Calculated properties

When HgClI (P-4m2) (sheared by +3% between the [100] and [001] axes) is calculated with PBE+D3(BJ) (remark: doubtful), the harmonic average of the effective mass of holes over crystal directions is 0.554 m_e.
When AlB$_5$N$_6$ (R3) (under 4 GPa pressure) is calculated with GFN1-xTB (tight binding), the harmonic average of the effective mass of holes over crystal directions is 1.044 m_e.
When tellurium(II) bromide (P4$_2$/mnm) (under 2 GPa pressure) is calculated with r2SCAN+D4, the harmonic average of the effective mass of holes over crystal directions is 0.508 m_e.
When KScHf$_2$O$_6$ (Pmm2) is calculated with GGA-PBE (remark: doubtful), the harmonic average of the effective mass of holes over crystal directions is 2.071 m_e.
We ran PBE+D3(BJ) on WMo2S4Se2 (Cm) (+1.5% uniaxial strain along [010]) and found that its harmonic average of the effective mass of holes over crystal directions is 0.704 m_e, its E(ε) − E(0) is 2.401 meV/atom and its uniaxial stress (tension positive) is 2.896 GPa.
We ran r2SCAN+D3(BJ) on Ga$_4$Te$_3$Se (P-3m1) (ordered, space group P-3m1, 17% unlike pairs) and found that its harmonic average of the effective mass of holes over crystal directions is 0.227 m_e and its configurational energy (P3m1 ordering taken as zero) is 0.294 meV/atom.
We ran r²SCAN on Sr$_2$ZrTiO$_6$ (P4/mmm) (remark: doubtful) and found that its harmonic average of the effective mass of holes over crystal directions is 1.318 m_e.
We ran GGA-PBE on SnSi$_3$C$_4$ (P-43m) (ε_[111] = -0.8%, uniaxial) and found that its harmonic average of the effective mass of holes over crystal directions is 0.618 m_e, its E(ε) − E(0) is 1.008 meV/atom and its uniaxial stress (tension positive) is -3.418 GPa.
When ScCu$_2$GaO$_4$ (P-3m1) (under 12 GPa pressure) is calculated with GGA-PBEsol (remark: doubtful), the harmonic average of the effective mass of holes over crystal directions is 0.887 m_e.
When InBN2 (P-62m) is calculated with LDA (remark: doubtful), the harmonic average of the effective mass of holes over crystal directions is 0.676 m_e.
We ran GGA-PBE on CaAl$_2$ZrO$_6$ (R32) and found that its harmonic average of the effective mass of holes over crystal directions is 0.982 m_e.
We ran GGA-PBEsol on HfZr$_3$S$_8$ (Amm2) (remark: doubtful) and found that its harmonic average of the effective mass of holes over crystal directions is 0.349 m_e.
We ran r²SCAN on MgZnW$_2$O$_8$ (P2) ((001) biaxial strain, ε = +3%) and found that its harmonic average of the effective mass of holes over crystal directions is 2.627 m_e.
When PbSnP2 (R3m) is calculated with PBE+D3(BJ), the harmonic average of the effective mass of holes over crystal directions is 0.405 m_e.
When cubic strontium tin oxide (Pm-3m) is calculated with GLLB-SC (remark: doubtful), the harmonic average of the effective mass of holes over crystal directions is 1.332 m_e.
We ran PBEsol+D3 on Zn$_6$S$_5$Se (P3m1) and found that its harmonic average of the effective mass of holes over crystal directions is 0.416 m_e.
We ran LDA on MgY$_2$S$_4$ (P-6m2) and found that its harmonic average of the effective mass of holes over crystal directions is 1.638 m_e.
When Cs2TiCl6 (Fm-3m) is calculated with TASK (remark: doubtful), the harmonic average of the effective mass of holes over crystal directions is 2.269 m_e.
We ran rev-vdW-DF2 on MnNiP$_2$S$_6$ (C2) (remark: doubtful: the gap is so narrow that the bands may be inverted) and found that its harmonic average of the effective mass of holes over crystal directions is 0.741 m_e.
We ran GGA-PBEsol on Cd3ZnSe4 (P3m1) (-2.25% biaxial strain in the (0001) plane) and found that its harmonic average of the effective mass of holes over crystal directions is 0.164 m_e, its E(ε) − E(0) is 8.134 meV/atom and its ⟨σ$_∥$⟩ (tension positive) is -2.050 GPa.
When a nanosheet of GST-124 (biaxial in-plane strain ε = +0.75%) is calculated with GGA-PBEsol (remark: doubtful: the gap is so narrow that the bands may be inverted), the harmonic average of the effective mass of holes over crystal directions is 0.249 m_e.
When a nanosheet of MoSeTe (uniaxially strained in-plane by +1.5%, normal to a shortest lattice vector, remaining dimensions unchanged) is calculated with rSCAN (remark: doubtful), the harmonic average of the effective mass of holes over crystal directions is 0.729 m_e.
We ran LDA on Ca$_2$BiTaO$_6$ (I4/m) and found that its harmonic average of the effective mass of holes over crystal directions is 0.486 m_e.
When BaPbHf$_2$O$_6$ (Cm) is calculated with r²SCAN (remark: doubtful), the harmonic average of the effective mass of holes over crystal directions is 1.621 m_e.
When Pb$_5$SSe$_2$Te$_2$ (R3m) ((0001) biaxial strain, ε = -1.2%) is calculated with optB88-vdW, the harmonic average of the effective mass of holes over crystal directions is 0.136 m_e, the E(ε) − E(0) is 2.019 meV/atom and the ⟨σ$_∥$⟩ (tension positive) is -0.847 GPa.
When SiMoN2Cl4 (Amm2) is calculated with GLLB-SC, the harmonic average of the effective mass of holes over crystal directions is 1.672 m_e.
When ScPb$_2$NbO$_6$ (Pmm2) is calculated with AM05 (remark: doubtful), the harmonic average of the effective mass of holes over crystal directions is 0.605 m_e.
When Ge$_4$Se$_3$Te (P4mm) is calculated with LDA, the harmonic average of the effective mass of holes over crystal directions is 0.102 m_e.
When YInGa4Al2N8 (Pm) (-1.2% uniaxial strain along [100]) is calculated with GLLB-SC, the harmonic average of the effective mass of holes over crystal directions is 1.025 m_e.
When MgCd$_2$HgSe$_4$ (Cm) is calculated with GGA-PBEsol, the harmonic average of the effective mass of holes over crystal directions is 0.169 m_e.
When CsKSnCl6 (F-43m) (-1.6% uniaxial strain along [001]) is calculated with rev-vdW-DF2 (remark: doubtful), the harmonic average of the effective mass of holes over crystal directions is 1.471 m_e.
When Lu$_2$Ge$_2$O$_5$ (P-3m1) (under 6 GPa pressure) is calculated with BLYP, the harmonic average of the effective mass of holes over crystal directions is 1.675 m_e.